Computed values

[GGA-PBEsol] ScFeAl₂ (Cmcm), magnetic moments reversed on every other (001) plane: density of states within about 0.4 eV of the Fermi energy = 0.919 states/eV per atom, highest spin magnetic moment among all atomic sites = 0.000 Bohr magnetons, E − EFM (reference started ferromagnetic) = 0.02 meV per Fe atom
[r2SCAN+D3(BJ)] TiNbSe2Te2 (C2/m): ρ = 6.184 g/cc, average nearest-neighbour interatomic distance = 2.636 angstrom, lattice parameter along the a axis = 27.31 angstrom, unit-cell parameter b = 3.583 angstrom, length of lattice vector c = 6.224 angstrom, angle β between the conventional lattice vectors a and c = 102.4 deg
[GGA-PBEsol] K2PdF3Cl (Amm2) (remark: doubtful): electron band mass = 1.63 m₀
[MACE-MPA-0 (machine-learned potential)] NiAs-type NbS (P63/mmc), -2.25% uniaxial strain along [11-20]: ΔE vs. the undeformed cell = 3.977 meV atom⁻¹, uniaxial normal stress (compression negative) = -3.757 GPa
[r²SCAN] BaSn₂ (P6/mmm): calculated energy band gap = 0.00 eV
[r2SCAN+SOC] NbCu₂ (Fd-3m) (remark: doubtful): calculated energy band gap = 0.00 eV
[GGA-PBEsol] AgReO₄ (I4₁cd): static relative permittivity = 7.8
[DFT-LDA] AuAg₄ (I4/mmm): density of states within about 0.2 eV of the Fermi energy = 0.244 states/eV per atom